Computed values

compound & symmetry & case & functional & formation energy E_f [eV] \\
\hline
Ti4Mo5Al23 intermetallic & P4/mmm, tetragonal & neutral missing molybdenum atom (V_Mo), Mo-rich & r²SCAN & 0.0 \\
lithium thallium cadmium telluride (LiTlCd2Te4) & I-42m, tetragonal & neutral missing cadmium atom (V_Cd), Cd-rich & r2SCAN+rVV10 & 2.8 \\
ordered Hf0.75Ti0.25N & R-3m, rhombohedral & neutral missing nitrogen atom (V_N), N-rich & r²SCAN & 3.3 \\
RbTlAt4 & I4mm, tetragonal & neutral missing thallium atom (V_Tl), Tl-rich & r2SCAN+rVV10 & 1.9 \\
La4YAu2Bi intermetallic & I4/mcm, tetragonal & neutral missing lanthanum atom (V_La), La-rich & r2SCAN+rVV10 & 2.0 \\
Li2BaMg6Ti6O20 & R-3, rhombohedral & neutral missing oxygen atom (V_O), O-rich & r2SCAN+U & 5.9 \\
Hg2Cd3SeS4 & I-4m2, tetragonal & neutral missing sulfur atom (V_S), S-rich & r2SCAN+rVV10 & 1.8 \\
Ta2Nb2Ni2Pt3 intermetallic & Cmmm, orthorhombic & neutral missing nickel atom (V_Ni), Ni-rich & r²SCAN & 1.9 \\
potassium cadmium telluride (K2Cd3Te4) & C2/c, monoclinic & neutral missing cadmium atom (V_Cd), Cd-rich & r2SCAN+rVV10 & 1.9 \\
Mg2PtCu3 intermetallic & R-3m, rhombohedral & neutral missing magnesium atom (V_Mg), Mg-rich & r²SCAN & 1.9 \\
Dy5AsS5 & C2/m, monoclinic & neutral missing sulfur atom (V_S), S-rich & r²SCAN & 5.0 \\
Sc3NiPd2 intermetallic & P4/mmm, tetragonal & neutral missing nickel atom (V_Ni), Ni-rich & r²SCAN & 1.2 \\
chalcopyrite CdGeAs2 & I-42d & neutral Cd vacancy, Cd-rich & r²SCAN & 1.9 \\
A15 Ta3Si & Pm-3n & neutral Ta vacancy, Ta-rich & r²SCAN & 2.1 \\
TiVRe10N6 & P-6m2 & neutral N vacancy, N-rich & r²SCAN & 0.4 \\
Mn4Co4Ni4GeSi3 & P-43m, cubic & neutral missing cobalt atom (V_Co), Co-rich & r²SCAN & 0.1 \\